Calculated properties

Crystal & Space group & Functional & Result \\
\hline
Rh(Se$_{2}$O$_{5}$)(SeO$_{4}$) & Cc, monoclinic & DFT (r2SCAN) & second-order elastic constant C$_{11}$ 82.9 GPa; second-order elastic constant C$_{12}$ 42.2 GPa; second-order elastic constant C$_{13}$ 43.5 GPa; second-order elastic constant C$_{22}$ 97.1 GPa; second-order elastic constant C$_{23}$ 38.2 GPa; second-order elastic constant C$_{33}$ 67.1 GPa \\
Mn(HSO$_{4}$)$_{2}$ & P2$_{1}$/c, monoclinic & r2SCAN+U & second-order elastic constant C$_{46}$ 1.1 GPa \\